1. monoclinic Y<sub>8</sub>ON (#5), (1,1) superlattice: DFT-r2SCAN mean O–neighbor distance (4 nearest neighbors) 2.193 Å, mean N–neighbor distance (4 nearest neighbors) 2.192 Å